DFT results

the study of adsorption in HSE06+D4 (starting from r2SCAN's structures) gives a (010)-oriented surface of orthorhombic strontium hafnium oxide Sr3Hf2O7 (Ccce, No. 68) (slab: large) an adsorption energy ΔE_F calculated with HSE06+D4 of 0.844 eV.

r²SCAN predicts that orthorhombic scandium nickel silicide Sc2Ni2Si (Immm, No. 71) has a modulus of rigidity of 47 GPa and a modulus of elasticity of 126 GPa.